{"compound": "BiSbS3", "space_group": "Pnma", "method": "r2SCAN shifted to the HSE06 gap+SOC", "refractive index in the long-wavelength limit": 3.40, "electronic part of the relative permittivity (ε_el)": 11.6, "n at 589 nm": 4.17, "long-wavelength Δn": 0.351, "birefringence at 589 nm": 0.542, "threshold energy for direct absorption of 1 per micrometer [eV]": 1.54}
{"compound": "Cu3Ga3Se2Te4", "space_group": "C2, No. 5", "method": "r2SCAN+rVV10 shifted to the HSE06 gap", "refractive index in the long-wavelength limit": 3.10, "electronic part of the relative permittivity (ε_el)": 9.62, "n at 589 nm": 3.72, "long-wavelength Δn": 0.037, "birefringence at 589 nm": 0.090, "threshold energy for direct absorption of 1 per micrometer [eV]": 1.37}
{"compound": "KLiO3Zr", "space_group": "Cmcm, No. 63", "method": "r2SCAN shifted to the HSE06 gap", "refractive index in the long-wavelength limit": 1.82, "electronic part of the relative permittivity (ε_el)": 3.32, "n at 589 nm": 1.85, "long-wavelength Δn": 0.138, "birefringence at 589 nm": 0.149, "Abbe number": 40}
{"compound": "CdCl8Cs6", "space_group": "Fm-3m, No. 225", "method": "r2SCAN+rVV10 shifted to the HSE06 gap", "refractive index in the long-wavelength limit": 1.57, "electronic part of the relative permittivity (ε_el)": 2.47, "n at 589 nm": 1.59, "Abbe number": 44, "threshold energy for direct absorption of 1 per micrometer [eV]": 5.39, "theoretical offset of the absorption onset above the band gap [eV]": 0.18}
{"compound": "PtSeS", "space_group": "C2/m", "method": "r2SCAN+rVV10 shifted to the HSE06 gap", "refractive index in the long-wavelength limit": 3.60, "electronic part of the relative permittivity (ε_el)": 13.0, "n at 589 nm": 4.89, "long-wavelength Δn": 0.493, "birefringence at 589 nm": 1.304, "threshold energy for direct absorption of 1 per micrometer [eV]": 1.63}
{"compound": "BiF6InZn", "space_group": "P312, No. 149", "method": "r2SCAN shifted to the HSE06 gap+SOC", "refractive index in the long-wavelength limit": 1.74, "electronic part of the relative permittivity (ε_el)": 3.02, "n at 589 nm": 1.80, "long-wavelength Δn": 0.029, "birefringence at 589 nm": 0.026, "Abbe number": 17}
{"compound": "Cl2O8Se2Sr2", "space_group": "C2/m, No. 12", "method": "r2SCAN shifted to the HSE06 gap", "refractive index in the long-wavelength limit": 1.61, "electronic part of the relative permittivity (ε_el)": 2.58, "n at 589 nm": 1.62, "long-wavelength Δn": 0.109, "birefringence at 589 nm": 0.115, "Abbe number": 54}
{"compound": "Tl2SrZrSe4", "space_group": "P2/m", "method": "r2SCAN shifted to the HSE06 gap+SOC", "refractive index in the long-wavelength limit": 3.02, "electronic part of the relative permittivity (ε_el)": 9.12, "n at 589 nm": 3.73, "long-wavelength Δn": 0.420, "birefringence at 589 nm": 1.078, "threshold energy for direct absorption of 1 per micrometer [eV]": 1.55}
{"compound": "I3NaSr", "space_group": "P-6, No. 174", "method": "r2SCAN shifted to the HSE06 gap+SOC", "refractive index in the long-wavelength limit": 1.83, "electronic part of the relative permittivity (ε_el)": 3.35, "n at 589 nm": 1.88, "long-wavelength Δn": 0.064, "birefringence at 589 nm": 0.074, "Abbe number": 23}
{"compound": "C20H20N2O6", "space_group": "P-1, No. 2", "method": "r2SCAN+rVV10 shifted to the HSE06 gap", "refractive index in the long-wavelength limit": 1.82, "electronic part of the relative permittivity (ε_el)": 3.30, "n at 589 nm": 1.89, "long-wavelength Δn": 0.451, "birefringence at 589 nm": 0.560, "Abbe number": 13}
{"compound": "K3Nd3P4S16", "space_group": "C2/c, No. 15", "method": "r2SCAN+rVV10 shifted to the HSE06 gap", "refractive index in the long-wavelength limit": 2.12, "electronic part of the relative permittivity (ε_el)": 4.50, "n at 589 nm": 2.20, "long-wavelength Δn": 0.062, "birefringence at 589 nm": 0.075, "Abbe number": 19}
{"compound": "SrYAuSe2S", "space_group": "Cmcm", "method": "r2SCAN shifted to the HSE06 gap", "refractive index in the long-wavelength limit": 2.66, "electronic part of the relative permittivity (ε_el)": 7.09, "n at 589 nm": 2.95, "long-wavelength Δn": 0.018, "birefringence at 589 nm": 0.079, "threshold energy for direct absorption of 1 per micrometer [eV]": 2.27}
{"compound": "Mn2ScO5", "space_group": "Pbam", "method": "r2SCAN+U shifted to the HSE06 gap", "refractive index in the long-wavelength limit": 2.30, "electronic part of the relative permittivity (ε_el)": 5.28, "n at 589 nm": 2.39, "long-wavelength Δn": 0.161, "birefringence at 589 nm": 0.176, "Abbe number": 20}
{"compound": "C8H12N6NiO6", "space_group": "P2_1/c, No. 14", "method": "r2SCAN+rVV10 shifted to the HSE06 gap", "refractive index in the long-wavelength limit": 1.61, "electronic part of the relative permittivity (ε_el)": 2.59, "n at 589 nm": 1.63, "long-wavelength Δn": 0.159, "birefringence at 589 nm": 0.167, "Abbe number": 50}
{"compound": "F6HHgK", "space_group": "P-1, No. 2", "method": "r2SCAN shifted to the HSE06 gap", "refractive index in the long-wavelength limit": 1.65, "electronic part of the relative permittivity (ε_el)": 2.73, "n at 589 nm": 1.71, "long-wavelength Δn": 0.375, "birefringence at 589 nm": 0.444, "threshold energy for direct absorption of 1 per micrometer [eV]": 3.13}
{"compound": "BaRb2Se4Sn", "space_group": "I-42m, No. 121", "method": "r2SCAN+rVV10 shifted to the HSE06 gap", "refractive index in the long-wavelength limit": 2.25, "electronic part of the relative permittivity (ε_el)": 5.07, "n at 589 nm": 2.41, "long-wavelength Δn": 0.064, "birefringence at 589 nm": 0.074, "Abbe number": 8.2}
{"compound": "Na3Ag3Sb2", "space_group": "R-3m", "method": "r2SCAN+rVV10 shifted to the HSE06 gap", "refractive index in the long-wavelength limit": 3.77, "electronic part of the relative permittivity (ε_el)": 14.2, "n at 589 nm": 4.48, "long-wavelength Δn": 0.001, "birefringence at 589 nm": 1.411, "threshold energy for direct absorption of 1 per micrometer [eV]": 0.96}
{"compound": "SSb2Te2", "space_group": "Pnma, No. 62", "method": "r2SCAN shifted to the HSE06 gap+SOC", "refractive index in the long-wavelength limit": 6.97, "electronic part of the relative permittivity (ε_el)": 48.5, "n at 589 nm": 3.65, "long-wavelength Δn": 6.278, "birefringence at 589 nm": 3.070, "threshold energy for direct absorption of 1 per micrometer [eV]": 0.43}
{"compound": "Cl3CsInTl", "space_group": "C2/m, No. 12", "method": "r2SCAN+rVV10 shifted to the HSE06 gap", "refractive index in the long-wavelength limit": 2.07, "electronic part of the relative permittivity (ε_el)": 4.29, "n at 589 nm": 2.24, "long-wavelength Δn": 0.084, "birefringence at 589 nm": 0.151, "threshold energy for direct absorption of 1 per micrometer [eV]": 2.38}
{"compound": "CsO8S2Sb", "space_group": "P2_12_12_1, No. 19", "method": "r2SCAN shifted to the HSE06 gap", "refractive index in the long-wavelength limit": 1.71, "electronic part of the relative permittivity (ε_el)": 2.92, "n at 589 nm": 1.73, "long-wavelength Δn": 0.045, "birefringence at 589 nm": 0.051, "Abbe number": 44}
{"compound": "Cl2I2Ta", "space_group": "Immm, No. 71", "method": "r2SCAN+rVV10 shifted to the HSE06 gap", "refractive index in the long-wavelength limit": 2.39, "electronic part of the relative permittivity (ε_el)": 5.73, "n at 589 nm": 2.63, "long-wavelength Δn": 0.234, "birefringence at 589 nm": 0.315, "threshold energy for direct absorption of 1 per micrometer [eV]": 2.61}
{"compound": "C20H18N2O6", "space_group": "P-1", "method": "r2SCAN+rVV10 shifted to the HSE06 gap", "refractive index in the long-wavelength limit": 2.21, "electronic part of the relative permittivity (ε_el)": 4.87, "n at 589 nm": 1.88, "long-wavelength Δn": 0.685, "birefringence at 589 nm": 1.420, "threshold energy for direct absorption of 1 per micrometer [eV]": 0.83}
{"compound": "Cu3F12NaRb4", "space_group": "I4/mmm, No. 139", "method": "r2SCAN shifted to the HSE06 gap", "refractive index in the long-wavelength limit": 2.11, "electronic part of the relative permittivity (ε_el)": 4.47, "long-wavelength Δn": 0.612, "birefringence at 589 nm": 0.982, "threshold energy for direct absorption of 1 per micrometer [eV]": 1.61, "theoretical offset of the absorption onset above the band gap [eV]": 0.00}
{"compound": "Na3Y2PuSe6", "space_group": "C2/m", "method": "r2SCAN+rVV10 shifted to the HSE06 gap", "refractive index in the long-wavelength limit": 2.25, "electronic part of the relative permittivity (ε_el)": 5.08, "n at 589 nm": 2.36, "long-wavelength Δn": 0.143, "birefringence at 589 nm": 0.182, "threshold energy for direct absorption of 1 per micrometer [eV]": 2.82}
{"compound": "F12K2Rh3Tl", "space_group": "R-3m, No. 166", "method": "r2SCAN shifted to the HSE06 gap", "refractive index in the long-wavelength limit": 1.73, "electronic part of the relative permittivity (ε_el)": 3.01, "n at 589 nm": 1.79, "long-wavelength Δn": 0.061, "birefringence at 589 nm": 0.110, "Abbe number": 13}
{"compound": "Ca2N3V", "space_group": "C2/c, No. 15", "method": "r2SCAN shifted to the HSE06 gap", "refractive index in the long-wavelength limit": 2.51, "electronic part of the relative permittivity (ε_el)": 6.30, "n at 589 nm": 2.71, "long-wavelength Δn": 0.069, "birefringence at 589 nm": 0.098, "Abbe number": 7.8}
{"compound": "CrPSe4", "space_group": "C2/m, No. 12", "method": "r2SCAN+rVV10 shifted to the HSE06 gap", "refractive index in the long-wavelength limit": 2.94, "electronic part of the relative permittivity (ε_el)": 8.67, "n at 589 nm": 3.64, "long-wavelength Δn": 0.509, "birefringence at 589 nm": 1.041, "threshold energy for direct absorption of 1 per micrometer [eV]": 1.60}
{"compound": "AgLuOTe", "space_group": "P4/nmm, No. 129", "method": "r2SCAN shifted to the HSE06 gap", "refractive index in the long-wavelength limit": 2.85, "electronic part of the relative permittivity (ε_el)": 8.10, "n at 589 nm": 3.29, "long-wavelength Δn": 0.093, "birefringence at 589 nm": 0.128, "threshold energy for direct absorption of 1 per micrometer [eV]": 2.00}
{"compound": "CsBaPaO4", "space_group": "I4mm", "method": "r2SCAN shifted to the HSE06 gap", "refractive index in the long-wavelength limit": 1.89, "electronic part of the relative permittivity (ε_el)": 3.56, "n at 589 nm": 1.92, "long-wavelength Δn": 0.080, "birefringence at 589 nm": 0.084, "Abbe number": 42}
{"compound": "O7Pa2Th", "space_group": "R-3m, No. 166", "method": "r2SCAN shifted to the HSE06 gap", "refractive index in the long-wavelength limit": 2.19, "electronic part of the relative permittivity (ε_el)": 4.81, "n at 589 nm": 2.25, "long-wavelength Δn": 0.003, "birefringence at 589 nm": 0.001, "Abbe number": 27}
{"compound": "MgSe4Y2", "space_group": "I-42d, No. 122", "method": "r2SCAN shifted to the HSE06 gap", "refractive index in the long-wavelength limit": 2.42, "electronic part of the relative permittivity (ε_el)": 5.87, "n at 589 nm": 2.59, "long-wavelength Δn": 0.023, "birefringence at 589 nm": 0.040, "threshold energy for direct absorption of 1 per micrometer [eV]": 2.92}
{"compound": "CsS2Sm", "space_group": "R-3m, No. 166", "method": "r2SCAN+rVV10 shifted to the HSE06 gap", "refractive index in the long-wavelength limit": 2.18, "electronic part of the relative permittivity (ε_el)": 4.74, "n at 589 nm": 2.28, "long-wavelength Δn": 0.069, "birefringence at 589 nm": 0.087, "Abbe number": 14}